First-principles data

SnI2 in C2/m / RS-DDH+SOC / computed band gap Eg 2.06 eV; vs lab value: band gap 2.4 eV
Br6 Cs1 Li2 Sb1 in R-3 / DFT (PBEsol) / computed band gap Eg 2.86 eV
Ge1 Si2 in P-3m1, at 2 gigapascals / B3PW91 / computed band gap Eg 1.56 eV
Zr3S2Se4 in R3 / HSE06+D3 / computed band gap Eg 1.23 eV
Cd2 K2 S1 Se2 in C2/m / RS-DDH / computed band gap Eg 2.84 eV
Cu1 Fr2 I6 Mo1 in Fm-3m / B1WC (remark: not the ground state) / computed band gap Eg 1.32 eV
Au1 In1 Ni1 in Imma / DFT (PBEsol) / computed band gap Eg 0.00 eV
Cs3 Pd2 Rb1 Se4 in C2 / vdW-DF3-opt2 / computed band gap Eg 0.82 eV